First-principles data

Q: What does B3LYP-D4/C-PCM with 12 explicit outer waters give for [RuO3(OH)(H2O)] in aqueous solution (trigonal bipyramidal, doublet) (remark: spin-contaminated)?
A: The average ruthenium–oxo bond length is 1.708 Å, the average Ru–O(hydroxide) bond length is 1.924 Å, the d_avg(Ru–OH₂) is 2.181 Å, the mean number of hydrogen bonds accepted from the solute by outer-shell water molecules is 3 and the ⟨nHB⟩ accepted from outer-shell waters is 2.

Q: What does B3LYP-D4/C-PCM with 12 explicit outer waters give for [RuO3(OH)2]²⁻(aq) (trigonal bipyramidal, triplet)?
A: The average ruthenium–oxo bond length is 1.752 Å, the average Ru–O(hydroxide) bond length is 2.042 Å, the mean number of hydrogen bonds accepted from the solute by outer-shell water molecules is 1 and the ⟨nHB⟩ accepted from outer-shell waters is 9.